DFT results

According to PET-OMat-S (machine-learned potential), Ga2AgLu3 [P4/mmm] (remark: doubtful: it relaxed to a cell whose proportions differ from the given one's by over 8%) has a single-crystal elastic constant C44 of 49.08 GPa, a Voigt-Reuss-Hill Poisson ratio ν_VRH of 0.324, a longitudinal sound speed in the polycrystalline material of 3.255 km/s, a polycrystalline shear wave velocity of 1.662 km/s and a Debye temperature from elastic constants of 198.6 K.